DFT results

According to GGA-PBE, a 2D form of ZrPtS2Se2 has a calculated direct band gap of 1.053 eV.
At the r²SCAN+rVV10 level, CrMoN2 (P3m1) shows a density of electronic states g(E) within roughly 0.2 eV on either side of the Fermi level of 0.498 states/eV per atom, a degree of spin polarisation around EF of 35.92 % and a maximum local spin moment of 2.031 Bohr magnetons.
In the lab, ScMn6Ge6 (P6/mmm) shows a = 5.176, c = 8.099 Å (HfFe6Ge6 type). At the GGA-PBE level, ScMn6Ge6 (P6/mmm, no. 191) shows a cell parameter a of 5.123 Å, a length of lattice vector c of 8.101 Å, a ρ of 7.308 g/cm^3 and a mean NN distance of 2.540 Å.
In experiments on unstrained In2Ge2O7 (C2/m), the band gap is 4.43 eV. At the HSEsol level, thortveitite-type indium germanate (C2/m, no. 12) (uniaxial strain ∥ [001]: +2.4%) shows a calculated direct band gap of 3.639 eV.
At the MACE-MPA-0 (machine-learned potential) level, SnCSe4 (C2/m, no. 12) shows a lowest Γ-point phonon frequency excluding acoustic modes (imaginary reported as negative) of -305.2 cm^-1.
According to TPSS, HfP2S6 (Fdd2, no. 43) ((001) plane strained biaxially by -0.5%) (remark: doubtful) has an average electron effective mass of 1.87 m0.
At the B3LYP level, ordered InTe0.5Se0.25S0.25 (P3m1, no. 156) (shear strain of +6.75% between the [0001] and [1-100] directions) (remark: doubtful: the step to a band edge, which was taken from another method's bands, may not hold here) shows a calculated VBM–CBM gap of 0.9 eV.
According to r2SCAN meta-GGA, ZrN (P63/mmc) (-3% uniaxial strain along [1-100]) (remark: doubtful) has a mean Fermi speed of 4.741 10⁵ m/s.
According to PBEsol+U, ScCu3In2O6 (C2/m, no. 12) (uniaxial strain ∥ [010]: +1.5%) has an average electron effective mass of 0.48 m0.
According to PET-OMat-S (machine-learned potential), AuInSn2 (P-3m1, no. 164) has a stiffness matrix element C44 of 9.78 GPa, a Hill-averaged Poisson ratio of 0.394, a longitudinal sound speed in the polycrystalline material of 2.194 km s⁻¹, a shear sound speed (polycrystalline) of 0.919 km s⁻¹ and a θD from the mean sound velocity of 101.4 K.
According to GGA-PBE, LaLuAl2O6 (R32) has an atomic volume of 11 Å^3/atom.
According to GGA-PBE, InGaN2 (P3m1) (at 6 GPa) has a cell parameter a of 3.350 Å, a length of lattice vector c of 5.500 Å, a ρ of 6.603 g/cm^3, a mean NN distance of 1.992 Å and a mean bond length between the Ga site and its 4 nearest neighbours of 1.996 Å.